Simulation summary

[ωB97X-D3(BJ)] gas-phase Cu(Me-amd) + O -> Cu(CH₃NC(CH₂)NCH₃) + OH, Me-amd: N,N'-dimethylacetamidinate: Hirshfeld charge on the Cu in the first product = 0.38 e, O-H distance (new bond in the second product) = 0.98 Å, O-H Mayer bond order (new bond in the second product) = 0.99, Hirshfeld charge on the O in the second product = -0.17 e